Simulation summary

Tl2SBr3Cl3 (Fmm2) by PET-OMAD-S (machine-learned potential) (remark: doubtful: the cell and its end members may not have kept one structure) -> ΔE_mix vs. Fm-3m Tl2SCl6 and Fm-3m Tl2SBr6 3.561 meV/atom